Computed values

compound & space group & system & functional & remark & isotropic ¹⁷⁷Hf hyperfine coupling a [MHz] & axial ¹⁷⁷Hf hyperfine coupling b (A∥ = a + 2b) [MHz] \\
\hline
hafnium dioxide & Pca2$_{1}$, no. 29 & defect pair of Al replacing Hf and F replacing O, charge -1, spin 1/2, on the O site with 3 Hf at a mean 2.10 Å, about C1 symmetry, nucleus: Hf with 7 O at 2.05 to 2.28 Å, 3.24 Å from the atom with the most spin & r²SCAN on HSE06 geometries & hardly checked against measurements for such a metal; this charge is never the stable one; the electron may be partly the host's own; the orbital term is left out, and may be large; the isotropic part lacks core polarization & -5.00 & 6.94 \\